First-principles data

Ti2O3 [#71], temperature: 300 / Boltzmann equation in the hybrid HSE06 (remark: without scattering by spins) / HSE06 lattice thermal conductivity κ_lat at 300 K, averaged over x, y and z: 21.6 W m⁻¹ K⁻¹ / min. principal κ_L (300 K, BTE, HSE06): 15.29 W m⁻¹ K⁻¹ / κ_ph anisotropy ratio (max/min, 300 K, HSE06-BTE): 1.74; vs lab value: Ti2O3 (corundum type, R-3c): thermal conductivity = 4.4 W/(m K) (298 K, lattice part)
PtSiS [P213], temperature: 300 / Boltzmann equation in the hybrid HSE06 / HSE06 lattice thermal conductivity κ_lat at 300 K, averaged over x, y and z: 47.2 W m⁻¹ K⁻¹ / min. principal κ_L (300 K, BTE, HSE06): 47.19 W m⁻¹ K⁻¹ / κ_ph anisotropy ratio (max/min, 300 K, HSE06-BTE): 1.00 / avg. phonon linewidth/frequency (300 K, BTE, HSE06): 0.20 % / wave-like tunneling fraction of κ_L at 300 K from the Boltzmann transport equation with HSE06: 0.13 %